First-principles data

At the r2SCAN+rVV10 level, Mo2STe3 in P-3m1, no. 164 ((0001) in-plane biaxial strain of -3%) shows an energy relative to the unstrained structure of 25.36 meV atom⁻¹ and a mean biaxial stress (tension positive) of -6.028 GPa.

At the PET-MAD-S 1.6 (machine-learned potential) level, BaAsF in Cmcm, no. 63 ((001) in-plane biaxial strain of -1%) shows an energy relative to the unstrained structure of 1.455 meV atom⁻¹ and a mean biaxial stress (tension positive) of -1.007 GPa.

According to DFT (r2SCAN), CdZnSSe in Pmm2, no. 25 ((001) in-plane biaxial strain of +2.4%) has an energy relative to the unstrained structure of 5.115 meV atom⁻¹ and a mean biaxial stress (tension positive) of 1.441 GPa.

According to DFT (r2SCAN), BN in F-43m, no. 216 ((111) in-plane biaxial strain of +1%) has an energy relative to the unstrained structure of 3.589 meV atom⁻¹ and a mean biaxial stress (tension positive) of 10.29 GPa.

At the DFT (r2SCAN) level, ZrRuFeSn in F-43m, no. 216 ([110] axis strained uniaxially by +2.4%) shows an energy relative to the unstrained structure of 7.660 meV atom⁻¹ and a tension-positive uniaxial stress of 6.377 GPa.

At the rVV10 level, Sr2Mg3O5 in Immm (+0.8% uniaxial strain along [001]) shows an energy relative to the unstrained structure of 0.405 meV atom⁻¹ and a tension-positive uniaxial stress of 1.397 GPa.

According to PET-OMat-S (machine-learned potential), Sn3PbSi2 in Imm2, no. 44 ((100) in-plane biaxial strain of +2.4%) has an energy relative to the unstrained structure of 8.290 meV atom⁻¹ and a mean biaxial stress (tension positive) of 1.674 GPa.

At the PET-MAD-S 1.6+D3(BJ) (machine-learned potential) level, Cu2SiO3 in Cmc2_1, no. 36 ((100) in-plane biaxial strain of -1.6%) shows an energy relative to the unstrained structure of 2.308 meV atom⁻¹ and a mean biaxial stress (tension positive) of -1.599 GPa.

At the DFT (LDA) level, Cd5SSe3Te in R3m (+2.4% uniaxial strain along [11-20]) shows an energy relative to the unstrained structure of 1.824 meV atom⁻¹ and a tension-positive uniaxial stress of 0.910 GPa.

At the DFT-PBEsol level, Al5As2Sb3 in R-3m, no. 166 ((11-20) in-plane biaxial strain of -2%) (remark: doubtful) shows an energy relative to the unstrained structure of 6.039 meV atom⁻¹.

At the DFT (LDA) level, K2MgH3F in Immm, no. 71 (+2% biaxial strain parallel to (001), zero out-of-plane strain) shows an energy relative to the unstrained structure of 2.699 meV atom⁻¹ and a mean biaxial stress (tension positive) of 1.692 GPa.

At the HSE06+D3(BJ) level, ZrTi2Se6 in R-3, no. 148 ((0001) in-plane biaxial strain of +1.5%) shows an energy relative to the unstrained structure of 4.458 meV atom⁻¹ and a mean biaxial stress (tension positive) of 2.218 GPa.